r²SCAN predicts that rhombohedral Ba$_2$PbB$_6$O$_{12}$ (space group R$\bar{3}$c) (at 300 K) has a median free path (heat carriers) of 19 nm and a median lifetime (heat carriers) of 6.2 ps.
r2SCAN with spin–orbit coupling predicts that hexagonal Zr$_2$Fe$_3$Cu (space group P6$_3$/mmc) has a magnetic anisotropy constant of 1.06 MJ/m³ and a magnetic anisotropy energy of 0.19 meV per magnetic atom.
GW (G0W0@r2SCAN) predicts that rhombohedral BaNi$_2$(PO$_4$)$_2$ (space group R$\bar{3}$) has a calculated band gap of 5.65 eV.
r2SCAN with spin–orbit coupling predicts that Sr4Cu2O7 (space group P21/c) (remark: The undoped crystal's own electrons and holes change the coefficient by 10 μV/K or more up to 10¹⁹ per cm³ at 900 K, and the second set's often at heavier doping and lower temperature too. Those values hang on the gap, and on giving electrons and holes the same relaxation time. r2SCAN usually makes a gap too narrow) has a undoped conductivity over relaxation time (best conducting, 600 K) of 0.00046 ×10¹⁸ per Ω m s, a undoped conductivity over relaxation time (best conducting, 900 K) of 0.019 ×10¹⁸ per Ω m s and a undoped conductivity over relaxation time (second, 900 K) of 0.0099 ×10¹⁸ per Ω m s.
r2SCAN+rVV10 predicts that WSe2 on PbBi2Te4 has an interface dipole of -0.018 eV.
r2SCAN+U gives tetragonal CaYMo$_2$O$_8$ (space group I$\bar{4}$) (at 300 K) a median speed (heat carriers) of 3.0 km/s.
r2SCAN with HSE06 band edges predicts that the point defect La$_{Y}$ in Gd2S3-type Y$_2$O$_3$ (space group Pnma) (site 4c at 0.18 0.25 0.2, in the growth that favours it most) (remark: further charges may be stable) has a formation energy with Fermi level at valence band top (charge 0) of 0.55 eV.
HSE06 with spin–orbit coupling predicts that p-type carriers in hexagonal W$_3$Te$_2$Se$_4$ (space group P$\bar{6}$m2) has a Seebeck coefficient at 900 K (doping 1e+18 per cm³) of 3 μV/K.
G0W0@HSE06 gives permingeatite (Cu$_3$SbSe$_4$) (on the HSE06 structure) a calculated band gap of 0.36 eV. Experiment gives it a band gap of 0.3 eV (direct, approximate).
r2SCAN+rVV10 with HSE06 band edges predicts that PbI2 on ZrSe3 has an electron barrier from the lower sheet into the upper of 0.245 eV.
HSE gives the XPS Sn 3d5/2 signal of cubic ordered Sn$_{0.125}$Ge$_{0.875}$ (space group P$\bar{4}$3m) a binding energy from the Fermi level of 482.49 eV.
r²SCAN gives monoclinic LiSm$_2$IrO$_6$ (space group P2$_1$/c) a quadrupole coupling size (Ir) of 484 MHz and a highest NQR line (Ir) of 244 MHz.
r²SCAN gives the neutral point defect V$_{Al}$ in CsCl-type NiAl (Al-rich) (remark: ends as Ni on Al's site beside a vacancy of Ni) a defect formation energy of 2.24 eV.
r2SCAN with HSE06 band edges gives interstitial O in NaI3O8 (space group P-4) (in equilibrium with the phases into which the crystal would decompose) a formation energy with Fermi level at valence band top (charge +1) of -0.42 eV.
r2SCAN with HSE06 band edges predicts that the point defect H$_{i}$ in triclinic RbZn$_2$(HPO$_4$)(PO$_4$) (space group P$\bar{1}$) (in the growth that favours it most) has a formation energy with Fermi level at valence band top (charge -1) of 5.40 eV.
r2SCAN with spin–orbit coupling gives Sc3Fe2Zn (space group P4/mmm) a magnetic anisotropy constant of 0.26 MJ/m³, a magnetic anisotropy energy of 0.086 meV per magnetic atom, a magnetic anisotropy field of 2.0 T, a magnetic hardness parameter of 1.76 and a bound on the energy product of 21 kJ/m³.
r2SCAN with spin–orbit coupling predicts that p-type carriers in tetragonal SrSnP (space group P4/nmm) (remark: The undoped crystal's own electrons and holes change the coefficient by 10 μV/K or more up to 10²¹ per cm³ at 300 K, up to 10²¹ at 600 K and up to 10²¹ at 900 K, and the second set's often at heavier doping and lower temperature too. Those values, of which some even have their sign reversed, hang on the overlap, and on giving electrons and holes the same relaxation time. r2SCAN can close a real gap. HSE06 gives these bands no gap) has a Seebeck coefficient at 300 K (doping 1e+18 per cm³) of -2 μV/K and a Seebeck coefficient at 300 K (doping 1e+19 per cm³) of -2 μV/K.
HSE06 with spin–orbit coupling predicts that electrons in K2SnCl6 (space group P21/c) has a Seebeck coefficient at 300 K (doping 1e+21 per cm³) of -21 μV/K.
r²SCAN gives tetragonal Y$_2$Ni$_4$IrAs$_3$ (space group P$\bar{4}$m2) a field gradient Vzz (Ir) of -10.6 ×10²¹ V/m², a field gradient's asymmetry (Ir) of 0.00, a quadrupole coupling size (Ir) of 209 MHz and a highest NQR line (Ir) of 104 MHz.
r²SCAN predicts that hexagonal Zr$_2$RuAl$_3$ (space group P6$_3$/mmc) has a spin wave stiffness of 495 meV Å² and an exchange stiffness of 1.0 pJ/m.
r2SCAN with spin–orbit coupling gives cubic CrRh$_3$Se$_4$ (space group P$\bar{4}$3m) a magnetic anisotropy constant of -0.0077 MJ/m³ and a magnetic anisotropy energy of -0.0084 meV per magnetic atom.
GW (G0W0@r2SCAN) predicts that tetragonal Cu$_2$BeSiTe$_4$ (space group I$\bar{4}$2m) has a calculated least direct gap of 1.18 eV, a calculated band gap with spin-orbit coupling of 0.80 eV and a calculated least direct gap with spin-orbit coupling of 1.00 eV.
r2SCAN with HSE06 band edges predicts that Sb on Ge's site in Sr2Ge3O8 (space group C2/m) (site 4h at 0 0.26 0.5, in the growth that favours it most) has a formation energy with Fermi level at valence band top (charge +1) of -2.70 eV and a formation energy with Fermi level at valence band top (charge -1) of 4.95 eV.
r2SCAN+rVV10 gives orthorhombic Ba$_2$AuNpS$_5$ (space group Cmc2$_1$) a field gradient Vzz (Au) of 23.5 ×10²¹ V/m², a field gradient's asymmetry (Au) of 0.91, a quadrupole coupling size (Au) of 310 MHz and a highest NQR line (Au) of 175 MHz.